First-principles data

transition-state theory on HSE06-D3(BJ)//r2SCAN+rVV10 predicts that the reaction O-H* + MoCl5 → O-MoCl4* + HCl at a full inhibitor layer of acetylacetone (enol) (bound by Hacac + OH* → C5H7O2* + H2O; 2.8 per nm²), less one molecule per cell, on native copper oxide modeled as Cu2O(100) with 5.6 bridging OH nm⁻² (1.43 nm² supercell, gas pressure 10 Pa) (remark: not checked against measurements; an unconfirmed saddle; its electronic state is in doubt; with estimated vibrations) has a log10 of the net rate per site in s⁻¹, ignoring competing reactions (250 °C) of 1.9, a log10 of the net rate per site in s⁻¹, ignoring competing reactions (400 °C) of 3.9 and a log10 of the net rate per site in s⁻¹, ignoring competing reactions (550 °C) of 4.0.
DD-PBE0 on HSE06 geometries predicts that a complex of a hydrogen interstitial defect and a phosphorus substitutional on silicon in α-quartz silicon(IV) oxide (q = +1, S = 1/2, approximately C1 symmetry) (remark: this charge is never the stable one) has a net spin on all the H atoms of 0.00 electrons, a net spin on all the O atoms of 0.38 electrons, a net spin on all the P atoms of 0.61 electrons and a net spin on all the Si atoms of 0.01 electrons.
r2SCAN + Boltzmann transport with a constant mean free path predicts that BaPt2Ga2 [P21/c] (r2SCAN structure, axes b < c < a) (remark: not checked against measurements) has a transverse orbital magnetoresistance Δρ/ρ (averaged over three axes, with field times mean free path at 100 T nm) of 3.0 %, a transverse orbital magnetoresistance Δρ/ρ (averaged over three axes, with field times mean free path at 1000 T nm) of 79 %, a longitudinal orbital magnetoresistance Δρ/ρ (averaged over three axes, with field times mean free path at 100 T nm) of 1.4 % and a longitudinal orbital magnetoresistance Δρ/ρ (averaged over three axes, with field times mean free path at 1000 T nm) of 27 %.
r2SCAN+rVV10 gives the band of the C-H stretch of CH2 bonded to C and N (the higher in wavenumber of 2 such; one mode per cell) at the reacting site after the step Si-H* + Hf(NEtMe)4 → Si-NEtMe* + HfH(NEtMe)3 on Si(100)-(2×1), with one H on each dimer atom (1.2 nm² cell) (remark: the product may have lower forms) a mean length of the stretching bonds of 1.099 Å and a Cartesian force constant between the bond's two atoms (along the bond) of 27.8 eV/Å².
r2SCAN-D4/SMD//B3LYP-D4 gives the H2F3⁻-induced splitting of the Si–N bond of the water-solvated silicon nitride cluster Si(OH)3-N(SiH3)2 (explicit solvation by 3 further H2O, 1 mol dm⁻³ etchant, by an associative mechanism) (remark: this method missed its lab check) a Gibbs energy of the reactant complex relative to the separated reactants (25 °C) of -2.0 kJ/mol, a Gibbs energy of the first transition state relative to the separated reactants (Si-F forms, 25 °C) of 47.6 kJ/mol, a Gibbs energy of the first intermediate relative to the separated reactants (adduct, 25 °C) of 28.0 kJ/mol, a Gibbs energy of the second transition state relative to the separated reactants (H transfer, 25 °C) of 43.0 kJ/mol, a Gibbs energy of the second intermediate relative to the separated reactants (adduct, 25 °C) of 11.0 kJ/mol and a Gibbs energy of the third transition state relative to the separated reactants (Si-N breaks, 25 °C) of 11.9 kJ/mol.
r²SCAN gives a free-standing 0.46 nm diameter [100] nanowire of MoSi2 [I4/mmm] (4 atoms per repeat, as Mo2Si2) (remark: magnetic here, unlike the bulk, perhaps spuriously) a mean change in bond length on relaxing from the ideal cut of 2.7 % and a largest distance between nuclei across the wire of 3.4 Å.
r2SCAN+rVV10//rev-vdW-DF2 gives CoH(PF2)(PF3)2* dissociation to Co(PF2)(PF3)2* + H* on the CoAl(110) surface exposing both Al and Co (remark: the same calculation in rev-vdW-DF2 missed its lab check; the program warned about an electronic state; the slab's lower magnetic state isn't used) an activation barrier from the adsorbed reactant of 0.15 eV.
scalar-relativistic r2SCAN gives a single gas-phase pair of neutral Si and P atoms (lowest potential curve found, separated-atom asymptote set to zero) (remark: not checked against measurements) an interaction energy (0.125 Å apart) of 10663.8 eV, an interaction energy (0.15 Å apart) of 7827.9 eV, an interaction energy (0.2 Å apart) of 4563.3 eV, an interaction energy (0.25 Å apart) of 2867.3 eV, an interaction energy (0.3 Å apart) of 1924.2 eV and an interaction energy (0.35 Å apart) of 1370.2 eV.
LAK gives O vacancy in amorphous Al2O3 stack with TiN(001) electrodes and 5.2 extra O per nm² (amorphous Al2O3 region, 3.8 Å away from the last atomic plane of the electrode at interface 2, bonded to 3×Al, 8.6×10¹³ cm⁻²) (remark: one site in one model) a number of Bader electrons that the electrode gains from the defect of 0.87.
LAK + Landauer transport predicts that C at the Σ9 (111)/(-1-15)[1-10] asymmetric tilt grain boundary in fcc Cu (at interstitial sites, 3.01 atoms nm⁻² of solute) (remark: the same calculation in r2SCAN missed its lab check on pure metals' clean boundaries; a lower structure may exist; may not be converged) has a specific resistance added to the clean boundary's of 0.24 fΩ m², a specific resistance of 0.386 fΩ m², a mean electron reflection probability (incident from the (111) grain) of 29.8 %, a mean electron reflection probability (incident from the (-1-15) grain) of 30.6 % and a Landauer conductance per area of 0.7823 ×10¹⁵ S/m².
PBE0-D3(BJ)/SMD//B3LYP-D4 gives the aqueous cleavage of the Ta-O bond of TaO(OH)2-OTaO(OH)2 (a cluster model of Ta2O5) by acid hydrolysis with H3O⁺ (3 further explicit waters, etchant at 1 mol/L, hydrolysis) (remark: this method missed its lab check; the metal has fewer neighbors than in many solids, so may react far more easily than its film; the metal may hold too few waters; ωB97M-V's barriers on metals are below measured ones; forms with a further bridge, which can be much lower, were left out) a Gibbs energy barrier at 25 °C (largest rise from the reactants or any minimum reached first) of 71.6 kJ/mol and a log10 of the Eyring rate per bond in s⁻¹ (25 °C, 1 mol/L of etchant) of 0.3.
harmonic transition-state theory on r2SCAN+rVV10//rev-vdW-DF2 predicts that the surface reaction CCO_ads → C2_ads + O_ads on single-crystal Mo(110) (remark: the same calculation in rev-vdW-DF2 missed its lab check on barriers) has a log10 of the forward rate constant in s⁻¹ (200 °C) of 7.7, a log10 of the forward rate constant in s⁻¹ (300 °C) of 8.5, a log10 of the forward rate constant in s⁻¹ (400 °C) of 9.2 and a log10 of the backward rate constant in s⁻¹ (300 °C, per site at unit coverages) of -11.7.
ωB97M-V//PBE0-D3(BJ) predicts that the gas-phase reaction PCl2(NCO) → PCl2 + NCO (remark: not checked against measurements) has a bond dissociation enthalpy at 298 K of 349.0 kJ/mol, a Gibbs energy of reaction at 298 K and 1 bar of 302 kJ/mol, a Gibbs energy of reaction at 500 K and 1 bar of 269 kJ/mol and a Gibbs energy of reaction at 700 K and 1 bar of 236 kJ/mol.
scalar-relativistic r2SCAN predicts that a single gas-phase pair of neutral Na and Tl atoms (lowest-energy spin-unrestricted solution found) has an expectation value of S² (2 Å apart) of 2.01, an expectation value of S² (2.2 Å apart) of 2.01, an expectation value of S² (2.4 Å apart) of 2.01, an expectation value of S² (2.6 Å apart) of 2.01 and an expectation value of S² (2.8 Å apart) of 2.01.
HISS predicts that a complex of a hydrogen interstitial defect and a fluorine substitutional on oxygen in m-hafnium(IV) oxide (O sublattice position coordinated by 3 Hf atoms, mean separation 2.08 Å, total spin magnetization 1 μB (charge state +1), 0 μB (charge state 0), metastable state of the +1 defect) (remark: one charge is never the lowest (negative U); such values missed their lab check) has a vertical emission energy if radiative (electron capture at charge +1) of 1.39 eV and a vertical photoionization energy (electron release from charge 0) of 5.68 eV.
LAK on r2SCAN geometries predicts that an O atom (bonded to 3 In and 1 Zn; 3.05 Å from the defect) at an O vacancy holding one H (charge +1; as H on metal; the missing O was bonded to 1 In and 3 Zn; nearest metals Zn at 1.9 Å, Zn at 2.0 Å, Zn at 2.1 Å, Zn at 2.7 Å and In at 3.0 Å) in amorphous In-Zn oxide (In:Zn = 1:1) (remark: such values missed their lab check; a learned potential made the glass; includes a lasting rearrangement of the glass; the sign means little, as η is near 1) has a quadrupole coupling C_Q of ¹⁷O of -2.02 MHz.
rev-vdW-DF2//r2SCAN+rVV10 gives the reaction O-AlMe2* + O3 → O-AlMe(CH2-OOOH)* (oxidant's insertion; following O-H* + AlMe3 → O-AlMe2* + CH4; the grafted Al is bonded to one O and one OH of the surface) on α-Al2O3(0001), hydroxylated, 15.3 bridging OH groups/nm² (1.37 nm² surface cell) (remark: not checked against measurements; a higher saddle may lie on the way; one determinant describes ozone poorly) a transition-state energy (relative to the separated reactants) of 0.15 eV.
ωB97M-V//ωB97X-D3(BJ) gives the gas-phase release of a singly charged chlorine cation from GaClI2⁺ to form GaI2 (remark: not checked against measurements) a dissociation energy at 0 K of 7.34 eV.
one-shot HSE06 on r2SCAN+rVV10 orbitals and geometries gives a free-standing (110) film of 8 cation layers cut from polar orthorhombic (Pca21) ZrO2 (polar axis c, with 3 × (O replaced by NH) on each face per 37 Å² cell) (remark: not checked against measurements; sensitive to the arrangement of H; the k-mesh can miss a band edge) an ionisation energy (face with the higher vacuum level) of 5.96 eV, an ionisation energy (face with the lower vacuum level) of 5.50 eV, an electron affinity (face with the higher vacuum level) of 1.30 eV, an electron affinity (face with the lower vacuum level) of 0.84 eV and a calculated band gap (counting any surface states) of 4.66 eV.
r2SCAN molecular dynamics gives one impact of a neutral 25 eV He atom on MoS2 monolayer (perpendicular impact on a slab at 0 K, lateral offsets of 1.44 and 1.89 Å from two uppermost S atoms, depth positive below the highest host atom and negative above) (remark: one trajectory, not a mean) a kinetic energy of the projectile (at 0.4 fs) of 24.96 eV, a kinetic energy of the projectile (at 2.3 fs) of 24.72 eV, a kinetic energy of the projectile (at 4.1 fs) of 23.74 eV, a kinetic energy of the projectile (at 6.1 fs) of 21.49 eV, a kinetic energy of the projectile (at 7.3 fs) of 19.92 eV and a kinetic energy of the projectile (at 8.2 fs) of 19.03 eV.
ωB97M-V//r2SCAN+rVV10 gives O2 on the clean rutile TiO2(110) surface (coverage 0.87 × 10¹⁴ cm⁻², molecular state) (remark: not checked against measurements; depends on the slab's thickness) an adsorption energy (negative if bound) of -0.26 eV.
r²SCAN gives an Cu atom dissolved interstitially in amorphous Si4O5N2 (energetically preferred site of each cell, arithmetic mean over cells) (remark: not checked against measurements; a learned potential made the glass; a charge between them is left out, as it didn't stay on the guest) a transition level above valence band (+1/-1) of 2.55 eV.
HSE06 predicts that the boron–vacancy pair in diamond-cubic germanium [Fd-3m, cubic] (at the measured lattice, charge 0, spin 1/2, about Cs symmetry, nucleus: Ge with 4 Ge at 2.45 to 2.47 Å, 2.47 Å from the atom with the most spin, mean of 2 alike) (remark: sensitive to the k-mesh; the isotropic part lacks core polarization) has a principal ⁷³Ge hyperfine value (smallest in size) of -4.11 MHz, a principal ⁷³Ge hyperfine value (middle in size) of -5.07 MHz and a principal ⁷³Ge hyperfine value (largest in size) of -11.3 MHz.
r2SCAN with a full core hole gives an O atom (neighbours In at 2.04 Å (which has 5 O), Zn at 2.04 Å (4 O), Zn at 2.05 Å (5 O), Zn at 2.43 Å (5 O), Zn at 2.45 Å (5 O)) in amorphous In-Zn-O with In:Zn = 1:3 (quenched structure 2, no defects, broadening of 1 eV, energy axis shifted so the ZnO peak matches experiment) (remark: not checked against measurements; a learned potential made the glass) a peak cross-section of the O K-edge absorption (the only peak) of 1.00 Mb.
HSE06 predicts that a technetium substitutional on magnesium in rocksalt magnesium monoxide (lowest-energy structure taken separately for each charge) (remark: the supercell may bias an open shell's anisotropy; not checked against measurements) has an isotropic principal value of the elastic dipole (positive if it expands the crystal) (charge +2, Fermi level at the valence band top) of 5.3 eV.
rev-vdW-DF2 predicts that HF adsorbed on Co/Si-terminated CoSi(100) has a zero-point energy change on adsorption of 0.03 eV, a net Bader charge on the adsorbate of -0.04 e, a work function change on adsorption (one adsorbate per 1.17 nm²) of 0.04 eV and a highest harmonic wavenumber of the adsorbate of 3596 cm-1.
LAK on r2SCAN geometries gives a Ga atom (bonded to 4 O; 3.21 Å from the defect) at an O vacancy (charge +2; the missing O was bonded to 4 Ga; nearest metals Ga at 1.9 Å, Ga at 2.1 Å, Ga at 2.4 Å, Ga at 2.6 Å and Ga at 3.1 Å) in a-Ga2O3 (remark: such values missed their lab check; a learned potential made the glass) a quadrupole coupling C_Q of ⁷¹Ga of 12.9 MHz.
r²SCAN gives OsAl (CsCl-type) (110) plane, no roughness or adsorbates (1×1 surface unit cell) (remark: not checked against measurements; the bare face reconstructs in a wider cell) a fraction of electrons reflected into another band of 0.30.
PBEsol on r2SCAN geometries predicts that vacancy-assisted titanium migration in cubic wolfram (W) [Im-3m, cubic] (substitutional on the W site, paired with V_W) (remark: not checked against measurements) has a migration barrier (in all three dimensions) of 1.84 eV, a top of the highest hop in which the guest moves (above the lowest guest-vacancy pair) of 1.36 eV and a solute-vacancy binding energy (positive if they attract) of -0.08 eV.
B3LYP-D4/C-PCM with 12 explicit outer waters predicts that aqueous-phase [As(HPO4)(OH)4]− (trigonal bipyramidal, singlet, ligand bound by 1 phosphoryl O, protonated at phosphoryl O; ligand, in any protonation state: phosphate) has a mean bond length from As to the ligand's phosphoryl O of 1.889 Å, a mean bond length from As to hydroxide of 1.768 Å, a number of hydrogen bonds donated to the outer waters of 4 and a number of hydrogen bonds accepted from the outer waters of 8.
rev-vdW-DF2 predicts that Sn in place of one Ti atom 4.2 Å below the Al-terminated γ-TiAl(110) surface (indices of the four-atom cell) has a height of Sn above the clean surface's top atoms of -4.11 Å, a displacement of Sn from the lattice site of 0.04 Å, a distance from Sn to the nearest Ti of 2.75 Å, a distance from Sn to the nearest Al of 2.92 Å, a Bader charge of Sn of -1.10 e and a largest displacement of a host atom of 0.11 Å.
harmonic transition-state theory on RPBE//rev-vdW-DF2 gives the reaction Rh(EtCp)(CO)* → Rh(CO)* + (EtCp)* on Rh(111) (remark: DFT didn't follow the whole path) a log10 of the forward rate constant in s⁻¹ (200 °C) of 4.6, a log10 of the forward rate constant in s⁻¹ (300 °C) of 6.1, a log10 of the forward rate constant in s⁻¹ (400 °C) of 7.1 and a log10 of the backward rate constant in s⁻¹ (300 °C, per site at unit coverages) of 10.3.